First-principles data

| Crystal | Space group | Case | Method | Substitutional energy [eV] |
|---|---|---|---|---|
| Y4PSe2S | P2/m | Cl substituting for S, 1 in 4 | PBEsol | 1.61 |
| MgSeO4 | Pnma | P substituting for O (site 3 of 3), 1 in 32 | PBEsol | 4.92 |